Simulation summary

Compound, Space group, System, Functional, Computed largest spacing between adjacent energy levels near the Fermi level [eV], Computed E_LUMO − E_HOMO [eV]
CsHgAlF6, P312, "neutral Hg interstitial, 27-atom cell", HSE06 hybrid DFT, 3.615, 3.615